DFT-r2SCAN gives CuIrF6(111) in P-1 (terminated by half a plane of F, with 2 F and CuIr beneath) a surface energy of 0.31 J/m2.

DFT-r2SCAN gives ErNiSi3(010) in Cmmm (terminated by 2 Si, with Ni beneath) a surface energy of 2.15 J/m2.